Calculated properties

[HISS] baddeleyite-type hafnium(IV) oxide, Hf_i, spin magnetic moments of 0 and 1 μB in charge states +2 and +1, respectively (remark: a lower electronic state was found; the host also self-traps holes; such values missed their lab check): vertical photoluminescence energy for hole capture at charge +1 = 4.11 eV, vertical photoionization energy for hole emission from charge state +2 = 5.79 eV